* TaMnCo6 (space group Fm-3m): r2SCAN ΔEf 0.0 eV atom⁻¹
* calcium chromium rhenium oxide (Ca2CrRe2O12) (space group Pba2, #32), (100)-oriented surface, no spin: r2SCAN surface energy γ 0.4 J m⁻²
* platinum silicide (Pt6Si5) (space group P21/m, #11), (100)-oriented surface: r2SCAN electron work function 4.6 eV
* Pt2Se3S (space group P-3m1, #164): HSE06 calculated VBM–CBM gap 0.3 eV
* intermetallic ScZr4Os5 (310) surface (space group C2/m, #12): r2SCAN surface energy γ 2.8 J m⁻²
* ZrNi2B2C (112) surface (space group I4/mmm, #139), no spin: r2SCAN electron work function 4.5 eV
* YTiRuO6 (space group P1): r2SCAN ρ 4.90 g/cc, signed distance to the hull of all other phases (positive above) 28 meV per atom, atomisation energy per atom 6.19 eV atom⁻¹
* lutetium magnesium gallium oxide (LuMgGaO4) (space group R3m, #160), temperature: 300: r2SCAN c-axis phonon thermal conductivity κph at T = 300 K (Boltzmann transport equation, r²SCAN meta-GGA) 14.54 W/m·K